DFT results

r²SCAN run on low-density amorphous InGaZnO4 (5.24 g/cm³), Ga atom (bonded to 4 O; 3.24 Å from the defect) at interstitial H (charge +1; as a hydroxyl; nearest metals Zn at 2.4 Å, In at 2.6 Å, In at 2.9 Å, In at 3.1 Å and Ga at 3.2 Å) (remark: such values missed their lab check; a learned potential made the glass) finished: C_Q(⁷¹Ga) = -25.3 MHz, quadrupolar asymmetry parameter ηQ = 0.46